Compound & Space group & Case & Functional & Remark & Result \\
\hline
H$_{2}$MnPCO$_{6}$ & C2/m, No. 12 & As$_{P}$ center, 1-in-4 replacement & r2SCAN+rVV10 & - & total spin magnetic moment of the cell 20 μB; largest atomic spin magnetic moment 4.421 μB \\
WAlO$_{4}$ & C2/m, No. 12 & Ge$_{Al}$ center, 1-in-6 replacement & DFT-LDA & doubtful: the run may have ended in a false, metastable or unconverged electronic or spin state & total spin magnetic moment of the cell 0.001 μB; largest atomic spin magnetic moment 0.000 μB \\
HPN2 & P212121 & neutral N vacancy (2-fold site), 32-atom cell & DFT (PBEsol) & - & total spin magnetic moment of the cell 1 μB; largest atomic spin magnetic moment 0.121 μB \\
Na2GaI3 & C2/m & Te substituting for I (site 1 of 2), 1 in 15 & DFT-LDA & - & total spin magnetic moment of the cell 1 μB; largest atomic spin magnetic moment 0.126 μB \\
Ir$_{4}$Cu$_{3}$O$_{12}$ & Im$\bar{3}$, No. 204 & Rh$_{Ir}$ center, 1-in-8 replacement & r2SCAN-L & doubtful & total spin magnetic moment of the cell 0.015 μB \\
Li$_{2}$PbGeCl$_{6}$ & R3, No. 146 & neutral Ge$_{Li}$ center (site 2 of 2), simulation box of 40 atoms & DFT (r2SCAN) & - & total spin magnetic moment of the cell 1 μB; largest atomic spin magnetic moment 0.104 μB \\
BiNiF$_{6}$ & R$\bar{3}$, No. 148 & As$_{Bi}$ center, 1-in-4 replacement & DFT (r2SCAN) & doubtful & total spin magnetic moment of the cell 6.033 μB \\
Ba2LaRuO6 & P-1 & Ge substituting for O (site 2 of 3), 1 in 18 & r2SCAN+D3(BJ) & not the ground state & total spin magnetic moment of the cell 7 μB; largest atomic spin magnetic moment 1.552 μB \\